Calculated properties

Q: What does r2SCAN+rVV10 on rescaled rev-vdW-DF2 geometries give for one Nb atom filling a single Ni vacancy 4.3 Å beneath the Al-terminated (100) facet of NiAl (remark: the same calculation in rev-vdW-DF2 missed its lab check on pure metals; the clean slab may be magnetic)?
A: The substitution energy ΔE<sub>sub</sub> (Nb source: solid Nb, Ni sink: bulk ferromagnetic Ni) is 2.79 eV.

Q: What does BEEF-vdW on rescaled rev-vdW-DF2 geometries give for Si-terminated C49-TiSi<sub>2</sub>(021) with one Ti atom 1.0 Å below the surface replaced by Ag (lattice parameters a < c < b, relaxed Ag sits off-site) (remark: the same calculation in rev-vdW-DF2 missed its lab check on pure metals; the real surface would probably be partly covered by its own adatoms)?
A: The formation energy of substitutional Ag on the Ti site (referenced to the elemental solids) is 2.46 eV and the impurity segregation energy, E(this site) − E(same site type 4.5 Å deep) is -1.92 eV.

Task: estimate the RPBE on rescaled rev-vdW-DF2 geometries result for one iridium atom replacing a host atom in the outermost atomic plane of the stepped (321) face of molybdenum (remark: the same calculation in rev-vdW-DF2 missed its lab check on pure metals).
Answer: formation energy of substitutional Ir on the Mo site (referenced to the elemental solids) -0.77 eV and impurity segregation energy, E(this site) − E(same site type 4.0 Å deep) -1.01 eV

Task: estimate the BEEF-vdW on rescaled rev-vdW-DF2 geometries result for H substituting for one Ru atom in the top layer of the Al/Ru-terminated RuAl(110) surface (including vacancy formation, with H sitting at the side of the vacancy) (remark: the same calculation in rev-vdW-DF2 missed its lab check on pure metals).
Answer: defect formation energy of substitutional H at Ru site, referenced to gaseous ½ H<sub>2</sub> and elemental solid Ru 0.15 eV and impurity segregation energy, E(this site) − E(same site type 4.2 Å deep) -1.73 eV